Simulation summary

[r2SCAN + spin-orbit coupling] PdVSe4 (Cm, monoclinic): orbital moment of V with magnetisation in the [−0.11 0 1] direction = -0.010 Bohr magnetons
[r²SCAN] LaPt2In5 (Immm, orthorhombic): electric field gradient V_zz at Pt = 4.08 ×10²¹ V/m², Pt quadrupolar asymmetry parameter η_Q = 0.57
[HSE06] zinc-blende GaAs (F-43m, cubic), gallium-site zinc neighboring arsenic-site silicon (Zn_Ga–Si_As): defect magnetic moment μ in the q = 0 state = 0 Bohr magnetons, defect magnetic moment μ in the q = -1 state = 1 Bohr magnetons, defect magnetic moment μ in the q = -2 state = 0 Bohr magnetons
[HSE06] Ag2SiO3 (P212121, orthorhombic), oxygen vacancy (V_O), site at 0.1 0.94 0.96, multiplicity 4, Wyckoff letter a (remark: further charges may be stable): (2+/0) defect level above the top of the valence band = 1.09 eV, (2+/0) defect level below the bottom of the conduction band = 0.93 eV
[r²SCAN] La4InGe (P21/m, monoclinic): average La Bader charge = 0.92 e, average In Bader charge = -1.78 e, average Ge Bader charge = -1.90 e
[r2SCAN with HSE06 band edges] Ca2Hf7O16 (R-3, rhombohedral), hafnium-site niobium (Nb_Hf), 3a site, fractional coordinates 0, 0, 0, growth limit where the defect forms most readily (remark: further charges may be stable): defect formation energy with E_F halfway between the VBM and CBM = -0.53 eV
[r2SCAN+rVV10] RbHgInI2 (C2/m): electric field gradient V_zz at Hg = 5.49 ×10²¹ V/m², Hg quadrupolar asymmetry parameter η_Q = 0.01
[r2SCAN + spin-orbit coupling] half-Heusler GdNiSb: magnetic anisotropy energy density = -0.64 MJ/m³, anisotropy energy E_ani = -0.26 meV per magnetic atom
[r2SCAN + spin-orbit coupling] ZrFe2P2 (P-3m1, trigonal): orbital moment of Fe with magnetisation in the [0.50 1 −0.14] direction = 0.056 Bohr magnetons, Fe orbital moment for magnetization along the a axis = 0.052 Bohr magnetons
[r²SCAN] double perovskite La2CuIrO6 (P-1, triclinic): magnitude of m_s(Ir) with SOC = 0.37 Bohr magnetons, total spin magnetization with SOC = 1.55 μB per formula unit
[r2SCAN with HSE06 band edges] ordered Cd0.75Zn0.25O (Pmn21, orthorhombic), oxygen vacancy (V_O), 4b position, fractional coordinates 0.23, 0.68, 0.6, optimal growth conditions for forming the defect (remark: further charges may be stable): charge-state +1 formation energy (E_F at the VB maximum) = -0.92 eV, charge-state 0 formation energy (E_F at the VB maximum) = 0.34 eV
[r2SCAN+rVV10] Zn2AuTe3 (Cc, monoclinic), recoil-free γ-ray resonance absorption by gold-197: Au quadrupole splitting = 1.00 mm/s, electric field gradient V_zz at Au = 9.35 ×10²¹ V/m², Au quadrupolar asymmetry parameter η_Q = 0.22
[r²SCAN] SrMg2Ir2 (I4/mmm, tetragonal): electric field gradient V_zz at Ir = 13.5 ×10²¹ V/m², Ir quadrupolar asymmetry parameter η_Q = 0.00, modulus of the iridium nuclear quadrupole coupling e²Qq/h = 266 MHz, highest ν_NQR(Ir) = 133 MHz
[r2SCAN+rVV10 shifted to the HSE06 gap] C18H20N4O4 (P1, triclinic): Abbe's number = 6.8
[r²SCAN] Na2GeOsO6 (P1, triclinic): modulus of the osmium nuclear quadrupole coupling e²Qq/h = 439 MHz, highest ν_NQR(Os) = 226 MHz
[r²SCAN] Mg3CoRh2Sn3 (P-62m, hexagonal): Weiss constant θ = 240 K
[r²SCAN] Ni2IrPdSi2 (P4mm, tetragonal): modulus of the iridium nuclear quadrupole coupling e²Qq/h = 310 MHz, highest ν_NQR(Ir) = 155 MHz
[r2SCAN+rVV10] Ba2IrPtN (P4/mmm, tetragonal): modulus of the iridium nuclear quadrupole coupling e²Qq/h = 1343 MHz, highest ν_NQR(Ir) = 672 MHz
[HSE06 + spin-orbit coupling] GeSiSe3 (C2/m, monoclinic), free carriers (electrons): maximum PF/τ at 300 K = 7.9 ×10¹⁰ W/(m K² s), maximum PF/τ at 600 K = 26 ×10¹⁰ W/(m K² s), maximum PF/τ at 900 K = 46 ×10¹⁰ W/(m K² s)
[r2SCAN + spin-orbit coupling] YHfCo2Zn (Imm2, orthorhombic): magnetic anisotropy energy density = 0.62 MJ/m³, anisotropy energy E_ani = 0.16 meV per magnetic atom
[r2SCAN + spin-orbit coupling] Sc2Mn3Ni (C2/m, monoclinic): magnetic anisotropy energy density = 0.33 MJ/m³, anisotropy energy E_ani = 0.066 meV per magnetic atom
[r2SCAN + spin-orbit coupling] CaMnAgP (P4/nmm, tetragonal): orbital magnetic moment of manganese with spins along c = 0.012 Bohr magnetons, Mn orbital moment for magnetization along the a axis = 0.018 Bohr magnetons
[r²SCAN] Mg8Ir2In (C2/m, monoclinic), recoil-free γ-ray resonance absorption by iridium-193: Ir quadrupole splitting = -0.68 mm/s, electric field gradient V_zz at Ir = -4.09 ×10²¹ V/m², Ir quadrupolar asymmetry parameter η_Q = 0.72
[r²SCAN] La2AuAl7 (P4mm, tetragonal), recoil-free γ-ray resonance absorption by gold-197: Au quadrupole splitting = 0.12 mm/s, electric field gradient V_zz at Au = 1.17 ×10²¹ V/m², Au quadrupolar asymmetry parameter η_Q = 0.00
[r2SCAN+rVV10] Ba6P3Cl2 (C2/m): ΔE_f = -1.73 eV per atom
[r2SCAN+rVV10 with HSE06 band edges] ilmenite TiSnO3, titanium-site niobium (Nb_Ti), at the defect's most favorable μ limit: defect formation energy with E_F halfway between the VBM and CBM = 0.59 eV
[HSE06 + spin-orbit coupling] Zr2NiP2 (P63/mmc, hexagonal), valence-band holes: Seebeck coefficient S at T = 300 K and doping concentration 1e+19 cm⁻³ = -7 uV/K
[r2SCAN with HSE06 band edges] AgNb(PO4)2 (C2/m, monoclinic), niobium-site tungsten (W_Nb), at the defect's most favorable μ limit: defect formation energy with E_F halfway between the VBM and CBM = 0.47 eV
[r2SCAN+rVV10] Ca2GaBiSb (Pmmn, orthorhombic): modulus of the bismuth nuclear quadrupole coupling e²Qq/h = 527 MHz, highest ν_NQR(Bi) = 87.7 MHz, electric field gradient V_zz at Sb = 28.3 ×10²¹ V/m², Sb quadrupolar asymmetry parameter η_Q = 0.18, modulus of the antimony nuclear quadrupole coupling e²Qq/h = 371 MHz, highest ν_NQR(Sb) = 111 MHz
[r2SCAN+rVV10] C10H10Br2HgN6O2 (P-1, triclinic): electric field gradient V_zz at Hg = -30.9 ×10²¹ V/m², Hg quadrupolar asymmetry parameter η_Q = 0.35, modulus of the mercury nuclear quadrupole coupling e²Qq/h = 289 MHz, highest ν_NQR(Hg) = 148 MHz
[r2SCAN+rVV10] Sr2RhN (P4/mmm, tetragonal): plasma frequency = 3.35 eV, root-mean-square Fermi velocity = 5.11 ×10⁵ m/s, ρ·λ = 24.2 ×10⁻¹⁶ Ω m², minimum plasma frequency = 1.69 eV, maximum Drude plasma frequency = 5.29 eV, ρλ along the most favorable axis = 10.5 ×10⁻¹⁶ Ω m²
[r²SCAN] LaVSi (P4/nmm, tetragonal): modulus of the vanadium nuclear quadrupole coupling e²Qq/h = 1.32 MHz, highest ν_NQR(V) = 0.282 MHz, electric field gradient V_zz at Si = 0.75 ×10²¹ V/m², Si quadrupolar asymmetry parameter η_Q = 0.18